Computed values

HSE06 predicts that HfPdSb (space group P-62m) ((0001) plane strained biaxially by +1%, remaining dimensions unchanged) has a near-Fermi-level density of states (DOS, window half-width ≈ 0.2 eV) of 0.651 states/eV per atom.